Within MACE-MPA-0 (machine-learned potential), PtPd$_{5}$Ge$_{3}$ [Amm2] is found to have a bulk modulus K of 160 GPa.
PdPtGeSi [Pmn2$_{1}$] was studied in MACE-MPA-0 (machine-learned potential), where its bulk modulus K equals 143 GPa.
Within PBEsol, ordered Si$_{0.375}$Ge$_{0.625}$ [P$\bar{4}$3m] is found to have a bulk modulus K of 78 GPa.
Within r²SCAN, GaAlNAs [P2221] is found to have a bulk modulus K of 112 GPa.